Calculated properties

We ran DFT (r2SCAN) on Al5InP6 (P31m) and found that its formation energy per atom is -0.68 eV atom⁻¹.

We ran DFT (r2SCAN) on Ir3Ag2Cu (P3m1) (remark: doubtful: it includes the strain energy of another functional's geometry) and found that its formation energy per atom is 0.22 eV atom⁻¹.

When Y3Sc2InN6 (Cm) is calculated with DFT (PBEsol), the formation energy per atom is -1.58 eV atom⁻¹.

We ran WC on ScPb2NbO6 (Amm2) (remark: doubtful: it includes the strain energy of another functional's geometry) and found that its formation energy per atom is -2.35 eV atom⁻¹.

When CuInSe2 (Amm2) is calculated with MACE-MPA-0 (machine-learned potential), the formation energy per atom is -0.39 eV atom⁻¹. As measured, CuInSe2 (I-42d) has a formation enthalpy of -200 kJ/mol.

We ran DFT (PBE) on NbNiSi (F-43m) (remark: doubtful: it includes the strain energy of another functional's geometry) and found that its formation energy per atom is -0.34 eV atom⁻¹.

When ordered WS0.5Se1.5 (P3m1) is calculated with DFT (r2SCAN) (remark: doubtful: it includes the strain energy of another functional's geometry), the formation energy per atom is -0.65 eV atom⁻¹.

When In4SbAlAs5P (Cm) is calculated with PET-OMat-S (machine-learned potential), the formation energy per atom is -0.14 eV atom⁻¹.

When La2NiTiO6 (P4/mmm) is calculated with RPBE (remark: doubtful: it includes the strain energy of another functional's geometry), the formation energy per atom is -2.61 eV atom⁻¹.

We ran DFT-LDA on GeSSe (P3m1) and found that its formation energy per atom is -0.23 eV atom⁻¹.

We ran DFT (PBEsol) on L12 Pt3Mn (Pm-3m) (ferromagnetic) and found that its formation energy per atom is -0.33 eV atom⁻¹.

We ran DFT (r2SCAN) on ScLuO3 (R-3c) and found that its formation energy per atom is -3.60 eV atom⁻¹.